DFT results

cubic AlZr$_{3}$N$_{4}$ (Pm-3m)
functional: DFT-r2SCAN
formation energy: -1.56 eV/atom